Calculated properties

LDA predicts that the (11$\bar{2}$0) facet of δ-WN (No. 187) (film thickness 4.3 Å) has a surface energy of 2.4 J/m2. HSE06 gives a substitutional tin impurity at the antimony site (Sn$_{\mathrm{Sb}}$) in a sheet of ordered BiSbSe$_{0.5}$Te$_{2.5}$ (1 in every 4 substituted) a theoretical highest occupied to lowest unoccupied eigenvalue gap of 0.000 eV. SevenNet-l3i5 (machine-learned potential) predicts that ordered Hg$_{0.5}$Zn$_{0.5}$Se$_{0.5}$Te$_{0.5}$ (No. 160) has an average volume per atom of 30 Å³/atom. r2SCAN predicts that arsenopyrite (FeAsS) (remark: doubtful: it includes the strain energy of another functional's geometry) has a ΔH$_f$ of -0.4 eV per atom. PBE predicts that the (11$\bar{2}$0) facet of Ga$_2$NP (No. 156) (film thickness 7.1 Å) has an average distance from each atom to its closest neighbor of 2.019 Å, a separation of the film's two opposite outermost atomic planes of 6.398 Å and a smallest interatomic separation of 1.871 Å. BLYP gives the (001) facet of TiNiGe (No. 62) (film thickness 3.5 Å) a work function of 3.5 eV. r2SCAN gives the (100) facet of B19 TiPt (No. 51) (film thickness 11.4 Å) a work function of 4.1 eV. MACE-MPA-0 (machine-learned potential) gives a neutral missing selenium atom (v$_{\mathrm{Se}}$) in ordered YTe$_{0.5}$Se$_{0.5}$ (No. 166) (28-atom supercell, elemental reference states) a ΔE$_f$ of 3.8 eV. LDA gives Zr$_2$CN (No. 123) (remark: doubtful: it includes the strain energy of another functional's geometry) a ΔH$_f$ of -1.6 eV per atom. PBE+D3(BJ) predicts that a substitutional bromine impurity at the sulfur site (Br$_{\mathrm{S}}$) (site 3 of 4) in Ta$_2$CuS$_4$ (No. 156) (1 in every 16 substituted) has a lattice parameter a of 3.326 Å, a unit-cell edge length c of 12.65 Å, an average distance from the dopant site to its 3 nearest neighbors of 2.643 Å and a volume change per atom of 0.869 %. rev-vdW-DF2 predicts that the (11$\bar{2}$0) facet of Si$_2$CGe (No. 156) (film thickness 3.5 Å) has a theoretical E$_g$^dir of 0.266 eV. r2SCAN gives the (100) surface of Li2AuNiO4 (I-4m2) (6.5 Å film) a work function of 4.9 eV.